| compound | space group | case | theory | remark | result |
|---|---|---|---|---|---|
| Fe2Co3Pt3 | P4mm | -1% uniaxial strain along [100] | PET-OMat-S (machine-learned potential) | - | energy difference ΔE with respect to the unstrained lattice 0.594 meV/atom; axial stress under uniaxial loading (tensile positive) -1.471 GPa |
| ordered PtPdGe0.5Si0.5 | Cm | +2.4% [010] uniaxial strain | r2SCAN | doubtful | energy difference ΔE with respect to the unstrained lattice 2.977 meV/atom |
| AgMg2GaSe4 | Pmn21 | +1.2% biaxial strain in the (010) plane | CHGNet 0.3.0 (machine-learned potential) | - | energy difference ΔE with respect to the unstrained lattice 0.875 meV/atom; average of the two in-plane principal stresses (tension taken as positive) 0.480 GPa |
| Ta2Si3C5 | P3m1 | uniaxial ε_[0001] = +1.5%, ε⊥ = 0 | MACE-MPA-0 (machine-learned potential) | - | energy difference ΔE with respect to the unstrained lattice 3.030 meV/atom; axial stress under uniaxial loading (tensile positive) 5.404 GPa |
| Ti2HfBa3O9 | Pmm2 | +2.4% equibiaxial strain in (100), other strain components zero | PET-OMat-S (machine-learned potential) | - | energy difference ΔE with respect to the unstrained lattice 13.48 meV/atom; average of the two in-plane principal stresses (tension taken as positive) 5.984 GPa |
| ordered Hf0.6Zr0.4N | C2/m | -0.8% [001] uniaxial strain | optB88-vdW | doubtful: it includes the strain energy of another functional's geometry | energy difference ΔE with respect to the unstrained lattice 1.954 meV/atom |
| GeSi3O8 | Immm | +1.5% biaxial strain in the (010) plane | PET-OMat-S (machine-learned potential) | - | energy difference ΔE with respect to the unstrained lattice 8.062 meV/atom; average of the two in-plane principal stresses (tension taken as positive) 9.758 GPa |
| Co6WTa | P4/mmm | -0.8% isotropic strain within the (001) plane | CHGNet 0.3.0 (machine-learned potential) | - | energy difference ΔE with respect to the unstrained lattice 0.896 meV/atom; average of the two in-plane principal stresses (tension taken as positive) -1.568 GPa |